Simulation summary

- orthorhombic Cs2Mn3Se4 (Ibam), neutral Mn interstitial, vs. pure elements, 36 atoms/cell: TM (remark: not the ground state; doubtful: it includes the strain energy of another functional's geometry) defect formation enthalpy ΔHf 1.1 eV
- Rb2CuTaSe4 (Fddd): DFT (r2SCAN) calculated energy gap 2.2 eV
- B2 ScPd: r²SCAN+SOC mean density of states in a window of roughly ±0.4 eV centred on EF 0.635 states/eV per atom
- MgBeSe2 (I-42d), (110) surface, 8.0 Å film: DFT (r2SCAN) electron affinity (EA) 2.7 eV